DFT results

orthorhombic CaMgSn in Pnma, no. 62 / r2SCAN meta-GGA / formation energy per atom -0.65 eV/atom
monoclinic Lu2MgZrS6 in C2/m, no. 12 / r2SCAN meta-GGA / formation energy per atom -2.01 eV/atom
CaMn3O6 in P21/c / r2SCAN+U / formation energy per atom -2.29 eV/atom
tetragonal MnFeNi4Rh2 in I4/mmm, no. 139 / r2SCAN meta-GGA / formation energy per atom -0.15 eV/atom
rhombohedral Sc18GeTe28 in R3, no. 146 / r2SCAN+rVV10 / formation energy per atom -1.33 eV/atom
trigonal Sc2HfZr6N9 in P-31m, no. 162 / r2SCAN meta-GGA / formation energy per atom -2.01 eV/atom
orthorhombic Ni2As in Cmc2_1, no. 36 / r2SCAN meta-GGA / formation energy per atom -0.24 eV/atom
LiCa3ErO5 in C2 / r2SCANh / formation energy per atom -3.19 eV/atom